DFT results

Calculations on orthorhombic InSnF5 (space group Immm) (biaxially strained by -0.75% in the (001) plane) with DD-RSH-CAM yield a calculated minimum vertical band gap of 5.756 eV.
With DFT-r2SCAN, we obtain for AgSeO3 (space group P21/m) an E_f of -0.45 eV atom⁻¹.
Calculations on rhombohedral MnNi4Ga3 (space group R-3m) with DFT-r2SCAN yield a density ρ of 8.644 g/cm^3, an average nearest-neighbour interatomic distance of 2.469 angstrom, an a-axis lattice constant of 4.071 angstrom, a length of lattice vector c of 20.04 angstrom and an average Ni-site bond length (first coordination sphere) of 2.595 angstrom.
Calculations on rhombohedral Na4ZnP2 (space group R-3m) with DFT-HSE06 yield a density ρ of 2.067 g/cm^3, an average nearest-neighbour interatomic distance of 2.612 angstrom, an a-axis lattice constant of 4.986 angstrom, a length of lattice vector c of 24.55 angstrom and a mean P NN distance of 2.209 angstrom.
With DFT-r2SCAN, we obtain for tetragonal Hf2ZrPbO8 (space group I-4) (remark: doubtful: two programs disagree under PBEsol) an average distance d_avg from Zr to the 4 nearest atoms of 2.074 angstrom and an average distance d_avg from Hf to the 4 nearest atoms of 2.083 angstrom.
Calculations on triclinic HgAsAlSeTe3 (space group P1) with LAK (remark: doubtful: it includes the strain energy of another functional's geometry) yield an E_f of -0.16 eV atom⁻¹.
With LAK, we obtain for tetragonal CaPt2SiGe (space group I4mm) a calculated bandgap energy of 0.00 eV.
With DFT-PBEsol, we obtain for orthorhombic Li2Zn (space group Cmcm) an atomic volume of 15.1 Å³/atom.